Computed values

| Crystal | Case | Functional | Remark | log10 of the relative uptake rate on Cu(111) versus SiOCH at 350 °C |
|---|---|---|---|---|
| bare Cu(111) versus methylated amorphous SiO2 (a model of SiOCH), with 2.8 Si-CH3 and 1.4 OH per nm² | initial uptake of pentakis(dimethylamido)tantalum after the inhibitor acetic acid (100 Pa; a full layer wherever it stays), precursor at 10 Pa | transition-state theory on rev-vdW-DF2//r²SCAN+rVV10 (no better than guessing on published processes) | this method missed its lab check on sticking probabilities; first steps on ideal surfaces, not a film's selectivity; one patch of a glass that a learned potential made; the slab may have a lower form; this approach missed its lab check on selectivity; uptake on Cu(111) is rough | 6.3 |